Calculated properties

Co (P63/mmc), step along [0001] on the (10-10) surface, unreconstructed, terrace ending in a close pair of planes, one layer high, from the vicinal (4-1-30) surface with terraces 8.6 Å wide, lowest-energy edge termination in PBEsol, whose least coordinated atom is Co with 7 neighbours / RPBE on rescaled PBEsol geometries (remark: such dipoles came out smaller than the few measured ones) / step-induced dipole moment μ per edge repeat (μ > 0 lowers the work function): 0.171 D